PBEsol ΔSCF on r2SCAN+rVV10 geometries predicts that a surface Ta atom (bonded to H and 5 N; 0.5 Å below the adsorbate-free surface's top heavy atom) beside reacted EtCOOH (split into C3H5O2 (on Ta) and H (on Ta)) on adsorbate-free cubic-phase TaN(100) with structural distortion (coverage 0.65 × 10¹⁴ cm⁻²) (remark: its lab check passed, but had no case like this; the thin slab distorts; the surface is metastable, as it has a lower form; the slab is probably too thin, so it may be 0.4 eV off; other products may be lower) has a Ta 4f7/2 chemical shift referenced to the substrate's own Ta 4f7/2 line of -0.31 eV.